Within LDA, Sc2CoPb (P4/mmm) is found to have an incompressibility of 87 GPa.

TaNbWMo (F-43m) was studied in GGA-PBEsol, where its incompressibility equals 249 GPa.

Within MACE-MPA-0 (machine-learned potential), Ti3V2Cr3 (Immm) is found to have an incompressibility of 136 GPa.

Within r²SCAN, GaInS2 (R-3m) is found to have an incompressibility of 59 GPa.

YMn2P2 (I4/mmm) was studied in MACE-MPA-0 (machine-learned potential), where its incompressibility equals 141 GPa.

Within r²SCAN, LaCrH6 (R-3m) (remark: not the ground state) is found to have an incompressibility of 60 GPa.

Within SevenNet-0 (machine-learned potential), Al2SSe2 (I41md) is found to have an incompressibility of 25 GPa.

FeIr2Al3 (P4/mmm) was studied in MACE-MPA-0 (machine-learned potential), where its incompressibility equals 231 GPa.